Computed values

Compound, Method, Remark, Result
amorphous Zr73Ta20Fe7, r2SCAN, a learned potential made the glass, gravimetric density 8.284 g cm⁻³; average number of nearest neighbors per atom 12.4; average bond distance 3.123 Å; per-atom formation energy 0.154 eV atom⁻¹
amorphous As31Ge26Ga12Se31, r²SCAN with HSE06's shift, a learned potential made the glass, refractive index at 1550 nm 3.479
B2O3/GeO2-doped SiO2 glass (8.1 mol% B2O3 and 5.4 mol% GeO2), r²SCAN with HSE06's shift, a learned potential made the glass, calculated E_Tauc 6.79 eV; refractive index at 633 nm 1.476
"TiO2-BaO-ZrO2-SiO2 glass (25 mol% BaO, 15 mol% ZrO2 and 8 mol% SiO2, balance TiO2)", r2SCAN, a learned potential made the glass, static relative permittivity ε_r 18.9
Se47As37S16 glass, r²SCAN+rVV10, a learned potential made the glass, gravimetric density 4.154 g cm⁻³; elastic modulus (E) 15.7 GPa; average number of nearest neighbors per atom 2.37; average bond distance 2.386 Å; per-atom formation energy -0.0379 eV atom⁻¹
Hf0.77Al0.12La0.11O1.28N0.4 glass, r²SCAN+rVV10, a learned potential made the glass, gravimetric density 8.693 g cm⁻³; elastic modulus (E) 153 GPa; mean coordination of the cations 5.93; average bond distance 2.141 Å; per-atom formation energy -3.17 eV atom⁻¹
"SnO2-ZnO-MgO glass (29 mol% ZnO and 25 mol% MgO, balance SnO2)", r²SCAN+rVV10, a learned potential made the glass, gravimetric density 5.731 g cm⁻³; elastic modulus (E) 120 GPa; mean coordination of the cations 5.24; average bond distance 2.046 Å; per-atom formation energy -1.96 eV atom⁻¹
"In2O3-SnO2-ZrO2 glass (30.7 mol% In2O3 and 30.1 mol% ZrO2, balance SnO2)", r²SCAN with HSE06's shift, a learned potential made the glass, refractive index at 633 nm 2.104